Calculated properties

NaSnP (space group P63mc) by GW (G0W0 from PBE) -> calculated smallest direct gap 1.846 eV
IrLaSi₃ (space group I4mm, no. 107), ε_biax = +2% in the (001) plane, all other strains zero by DFT (PBEsol) -> resistivity times mean free path, ρλ (along c) 18.09 10⁻¹⁶ Ω m², energy relative to the unstrained cell 12.73 meV/atom, mean in-plane stress, positive in tension 5.507 GPa